formula & symmetry & system & experiment & method & remark & result \\
\hline
MgHf2O5 & Cmcm & (001) surface, 10.4 Å film & - & r2SCAN meta-GGA & - & ionization potential 5.64 eV \\
SrCu2Si2 & I4/mmm & (100) surface, 4.1 Å film & - & DFT (PBEsol) & - & surface energy 1.18 J/m2 \\
Ga5In3N8 & Pm & neutral vacancy on the In sublattice (V_In) (site 1 of 3), calculated in a cell of 32 atoms & - & HSE06 hybrid DFT & - & mean outward shift of the defect site's first shell of neighbours 0.184 Å; largest shift of a host atom 0.329 Å \\
Sn4AgPd2(10-11) slab & R-3m & film 3.7 angstroms in thickness & - & HSE06 hybrid DFT & doubtful & density of states within about 0.2 eV of the Fermi level 0.569 states/eV per atom \\
InMgPd6 & Cmmm & - & - & r2SCAN meta-GGA & - & transverse speed of sound in a polycrystal 2.080 km/s; elastic Debye temperature 278.8 K \\
Sc3S2(11-20) slab & R-3m & film 5.3 angstroms in thickness & - & HSE06 hybrid DFT & - & calculated band gap 0.00 eV \\
LaLiC2N4 & P21/m & Na atom occupying a Li lattice site (Na_Li), 1 in every 4 substituted & - & HSE06 hybrid DFT & doubtful: it includes the strain energy of another functional's geometry & substitution energy 0.83 eV \\
Sc2PAs & P4/mmm & Sb atom occupying an As lattice site (Sb_As), 1 in every 8 substituted & - & r2SCAN+rVV10 & - & density of states within about 0.4 eV of the Fermi level 0.114 states/eV per atom \\
Si2CN4 & Pc & V substituting for Si, 1 in 8 & - & r2SCAN meta-GGA & - & net spin moment of the cell 1 μB \\
MnS2O6F2 & P-3 & neutral interstitial Cu atom (Cu_i), calculated in a cell of 33 atoms & - & PBEsol+DMFT & - & largest lasting moment of a d shell in the paramagnet 4.885 μB; largest instantaneous moment of a d shell 4.896 μB \\
SnTiSe4 & P2/c & 2D sheet, number of layers: 2 & - & DFT-LDA & - & electron affinity 5.72 eV \\
MnMg2Cl6 & - & 2D sheet & - & vdW-DF & - & ionization potential 6.55 eV \\
Al4Cr2Zr & I4/mmm & - & - & HSE06 hybrid DFT & - & density of states within about 0.4 eV of the Fermi level 0.444 states/eV per atom \\
Zr2N & I41/amd & As substituting for N, 1 in 10 & - & SevenNet-0 (machine-learned potential) & - & substitution energy 2.88 eV \\
ilmenite SnCdO3 & R-3 & Sb atom occupying a Sn lattice site (Sb_Sn), 1 in every 8 substituted & undoped SnCdO3 (ilmenite, R-3): band gap = 3.07 eV & HSE06 hybrid DFT & - & calculated widest gap near the Fermi level 2.453 eV; calculated gap between filled and empty levels 0.000 eV \\
In2NiPd & Fm-3m & neutral Pd on the Ni site (Pd_Ni), pure-element reservoirs, 32-atom supercell & - & r2SCAN meta-GGA & - & formation energy -1.01 eV \\